Simulation summary

Formula	Space group	System	Functional	Remark	Result
Ge	-	Rh_Ge	DFT-HSE06	an unsure finite-size correction; this method missed its lab check on levels	ZPL energy for electron capture by the 0 charge state 0.38 eV
rhombohedral BaTiO3	R3m	F on O's site	DD-RSH-CAM	this method missed its lab check on levels	0–0 transition energy for hole capture starting from charge state 0 3.87 eV; lattice relaxation energy for hole capture by the 0 charge state 1.45 eV; mean phonon energy ħω for hole capture at q = 0 77 meV; Huang–Rhys factor S (lower bound, hole capture, q = 0) 19.0; classical NMP hole-capture barrier (initial charge state 0) 1.01 eV; Eem (radiative h⁺ capture, initial charge 0) 2.42 eV
CuAu-ordered GaAlAs2	P-4m2	Mo on Al's site, an ordered alloy	DD-RSH-CAM	-	0–0 transition energy for hole capture starting from charge state 0 1.02 eV; lattice relaxation energy for hole capture by the 0 charge state 0.25 eV; mean phonon energy ħω for hole capture at q = 0 25 meV; Huang–Rhys factor S (lower bound, hole capture, q = 0) 10.2; classical NMP hole-capture barrier (initial charge state 0) 0.58 eV; Eem (radiative h⁺ capture, initial charge 0) 0.77 eV
monoclinic InAl7N8	Cm, No. 8	Be_Al, chemically ordered alloy, 4b site, 4 N neighbors, mean bond length 1.89 Å	DFT-HSE06	not checked against measurements	ZPL energy for electron capture by the 0 charge state 3.55 eV; lattice relaxation energy for electron capture by the 0 charge state 1.14 eV; mean phonon energy of the q → q − 1 electron-capture transition with q = 0 62 meV; lower bound on the electron–phonon coupling strength (Huang–Rhys S) for electron capture at defect charge 0 18.3; classical electron capture barrier for charge state 0 1.28 eV; PL peak position for radiative electron capture by the 0 charge state 2.41 eV
zinc-blende GeSi	F-43m	Sr on Si's site	r2SCAN with HSE06 band edges	not converged with the cell's size	0–0 transition energy for hole capture starting from charge state -1 0.66 eV
triclinic HfZrO4	P-1, No. 2	Na_i, ordered alloy	r2SCAN with HSE06 band edges + a polaron self-interaction correction	a lower state may be missing	0–0 transition energy for hole capture starting from charge state 0 4.90 eV; lattice relaxation energy for hole capture by the 0 charge state 0.74 eV; mean phonon energy ħω for hole capture at q = 0 69 meV; Huang–Rhys factor S (lower bound, hole capture, q = 0) 10.7; classical NMP hole-capture barrier (initial charge state 0) 5.81 eV; emission FWHM at 300 K for hole capture in charge state 0 0.57 eV
baddeleyite (ZrO2)	-	Au_Zr	DFT-HSE06	a charge may not be stable	0–0 transition energy for hole capture starting from charge state -2 3.30 eV; lattice relaxation energy for hole capture by the -2 charge state 1.28 eV; mean phonon energy ħω for hole capture at q = -2 65 meV; Huang–Rhys factor S (lower bound, hole capture, q = -2) 19.6; classical NMP hole-capture barrier (initial charge state -2) 0.80 eV; Eem (radiative h⁺ capture, initial charge -2) 2.02 eV
anatase (TiO2)	-	Cu_i	DD-RSH-CAM	a lower state may be missing; this method missed its lab check on levels	ZPL energy for electron capture by the +3 charge state 3.73 eV; lattice relaxation energy for electron capture by the +3 charge state 1.37 eV; mean phonon energy of the q → q − 1 electron-capture transition with q = +3 83 meV; lower bound on the electron–phonon coupling strength (Huang–Rhys S) for electron capture at defect charge +3 16.5; classical electron capture barrier for charge state +3 1.02 eV; PL peak position for radiative electron capture by the +3 charge state 2.36 eV
CaF2	Fm-3m	P on Ca's site	r2SCAN with HSE06 band edges	-	0–0 transition energy for hole capture starting from charge state 0 5.56 eV; lattice relaxation energy for hole capture by the 0 charge state 2.62 eV; mean phonon energy ħω for hole capture at q = 0 35 meV; Huang–Rhys factor S (lower bound, hole capture, q = 0) 74.8; classical NMP hole-capture barrier (initial charge state 0) 0.83 eV; emission FWHM at 300 K for hole capture in charge state 0 0.93 eV
HfO2	Pca21	P on O's site, on the 4a site with 3 Hf + 1 O neighbours at a mean 2.21 Å	r2SCAN with HSE06 band edges	a charge may not be stable; this method missed its lab check on levels	0–0 transition energy for hole capture starting from charge state -1 3.27 eV; lattice relaxation energy for hole capture by the -1 charge state 0.93 eV; mean phonon energy ħω for hole capture at q = -1 57 meV; Huang–Rhys factor S (lower bound, hole capture, q = -1) 16.4; classical NMP hole-capture barrier (initial charge state -1) 1.48 eV; emission FWHM at 300 K for hole capture in charge state -1 0.60 eV
rutile MgF2	P42/mnm	Zr on Mg's site	DFT-HSE06	-	0–0 transition energy for hole capture starting from charge state +1 5.34 eV; lattice relaxation energy for hole capture by the +1 charge state 1.66 eV; mean phonon energy ħω for hole capture at q = +1 64 meV; Huang–Rhys factor S (lower bound, hole capture, q = +1) 25.7; classical NMP hole-capture barrier (initial charge state +1) 2.05 eV; Eem (radiative h⁺ capture, initial charge +1) 3.69 eV
YAG (Y3Al5O12)	Ia-3d	B on O's site	DFT-HSE06	-	0–0 transition energy for hole capture starting from charge state +2 4.02 eV; lattice relaxation energy for hole capture by the +2 charge state 1.79 eV; Eem (radiative h⁺ capture, initial charge +2) 2.24 eV; emission FWHM at 300 K for hole capture in charge state +2 0.94 eV
tetragonal GeSi3	P-4m2, No. 115	Mn_Si, at the 2g position of the ordered alloy, a site surrounded by 2 Si and 2 Ge atoms at 2.38 Å on average	DD-RSH-CAM	this method missed its lab check on levels	ZPL energy for electron capture by the 0 charge state 0.49 eV
monoclinic B4C	Cm, No. 8	Cl_C, Wyckoff 2a site, 4-fold coordinated by B, mean neighbour distance 1.56 Å	DFT-HSE06	-	0–0 transition energy for hole capture starting from charge state 0 2.17 eV; lattice relaxation energy for hole capture by the 0 charge state 0.30 eV; mean phonon energy ħω for hole capture at q = 0 74 meV; classical NMP hole-capture barrier (initial charge state 0) 2.87 eV; Eem (radiative h⁺ capture, initial charge 0) 1.86 eV; emission FWHM at 300 K for hole capture in charge state 0 0.37 eV
α-As2Te3	C2/m, No. 12	Si_As, 4i site, CN = 6 (Te), mean d = 2.87 Å	DFT-HSE06	a charge may not be stable; this method missed its lab check on levels	0–0 transition energy for hole capture starting from charge state -1 0.48 eV; lattice relaxation energy for hole capture by the -1 charge state 0.12 eV; mean phonon energy ħω for hole capture at q = -1 16 meV; Huang–Rhys factor S (lower bound, hole capture, q = -1) 7.2; classical NMP hole-capture barrier (initial charge state -1) 0.28 eV; Eem (radiative h⁺ capture, initial charge -1) 0.36 eV
diamond (C)	-	Cd_C	DFT-HSE06	-	ZPL energy for electron capture by the 0 charge state 2.79 eV; lattice relaxation energy for electron capture by the 0 charge state 0.10 eV; mean phonon energy of the q → q − 1 electron-capture transition with q = 0 117 meV; lower bound on the electron–phonon coupling strength (Huang–Rhys S) for electron capture at defect charge 0 0.8; classical electron capture barrier for charge state 0 19.12 eV; PL peak position for radiative electron capture by the 0 charge state 2.70 eV
alpha-SnO	P4/nmm, No. 129	Si_Sn	DFT-HSE06	an unsure finite-size correction; a less sure level; a charge may not be stable; this method missed its lab check on levels	0–0 transition energy for hole capture starting from charge state +1 0.19 eV
alpha-BeO	-	Cu_Be	DD-RSH-CAM	this method missed its lab check on levels	0–0 transition energy for hole capture starting from charge state -1 6.60 eV; lattice relaxation energy for hole capture by the -1 charge state 1.12 eV; mean phonon energy ħω for hole capture at q = -1 113 meV; Huang–Rhys factor S (lower bound, hole capture, q = -1) 9.9; classical NMP hole-capture barrier (initial charge state -1) 6.70 eV; Eem (radiative h⁺ capture, initial charge -1) 5.48 eV
cubic In4AsP3	P-43m, No. 215	W_i, ordered alloy	DD-RSH-CAM	a lower state may be missing; this method missed its lab check on levels	0–0 transition energy for hole capture starting from charge state +1 0.71 eV; lattice relaxation energy for hole capture by the +1 charge state 0.23 eV; mean phonon energy ħω for hole capture at q = +1 30 meV; Huang–Rhys factor S (lower bound, hole capture, q = +1) 7.8; classical NMP hole-capture barrier (initial charge state +1) 0.25 eV; Eem (radiative h⁺ capture, initial charge +1) 0.48 eV
4H-SiC	-	Co_C, Wyckoff 2a site, 4-fold coordinated by Si, mean neighbour distance 1.89 Å	DD-RSH-CAM	this method missed its lab check on levels	ZPL energy for electron capture by the +2 charge state 1.79 eV; lattice relaxation energy for electron capture by the +2 charge state 0.45 eV; mean phonon energy of the q → q − 1 electron-capture transition with q = +2 68 meV; lower bound on the electron–phonon coupling strength (Huang–Rhys S) for electron capture at defect charge +2 6.6; classical electron capture barrier for charge state +2 0.99 eV; PL peak position for radiative electron capture by the +2 charge state 1.34 eV
2H-MoS2	P63/mmc	interstitial Co	DFT-HSE06	a lower state may be missing; this method missed its lab check on levels	0–0 transition energy for hole capture starting from charge state 0 1.08 eV; lattice relaxation energy for hole capture by the 0 charge state 0.10 eV; mean phonon energy ħω for hole capture at q = 0 37 meV; Huang–Rhys factor S (lower bound, hole capture, q = 0) 2.8; classical NMP hole-capture barrier (initial charge state 0) 2.30 eV; Eem (radiative h⁺ capture, initial charge 0) 0.98 eV
rutile SnO2	P42/mnm	Si on Sn's site	DD-RSH-CAM	-	ZPL energy for electron capture by the +1 charge state 2.34 eV; lattice relaxation energy for electron capture by the +1 charge state 1.42 eV; mean phonon energy of the q → q − 1 electron-capture transition with q = +1 57 meV; lower bound on the electron–phonon coupling strength (Huang–Rhys S) for electron capture at defect charge +1 24.8; classical electron capture barrier for charge state +1 0.15 eV; PL peak position for radiative electron capture by the +1 charge state 0.92 eV
ferroelectric LiTaO3	R3c	Mo on Ta's site	DFT-HSE06	a less sure level	0–0 transition energy for hole capture starting from charge state 0 3.40 eV; lattice relaxation energy for hole capture by the 0 charge state 1.09 eV; mean phonon energy ħω for hole capture at q = 0 83 meV; Huang–Rhys factor S (lower bound, hole capture, q = 0) 13.0; classical NMP hole-capture barrier (initial charge state 0) 1.23 eV; Eem (radiative h⁺ capture, initial charge 0) 2.32 eV
AlN	-	Cr_i	DD-RSH-CAM	a lower state may be missing; this method missed its lab check on levels	ZPL energy for electron capture by the +3 charge state 3.88 eV; lattice relaxation energy for electron capture by the +3 charge state 0.85 eV; mean phonon energy of the q → q − 1 electron-capture transition with q = +3 95 meV; classical electron capture barrier for charge state +3 2.72 eV; PL peak position for radiative electron capture by the +3 charge state 3.04 eV; full width at half maximum of the emission band at 300 K for electron capture at charge +3 0.69 eV